Simulation summary

Formula; Symmetry; Theory; Elastic stiffness c33 [GPa]; Elastic stiffness c44 [GPa]; ν_VRH; Longitudinal wave speed cL in a polycrystal [km s⁻¹]; Polycrystalline shear wave velocity [km s⁻¹]; ΘD (elastic) [K]
Hf3Zn2In; P4/mmm; GGA-PBEsol; 166.4; 79.09; 0.294; 4.006; 2.164; 272.1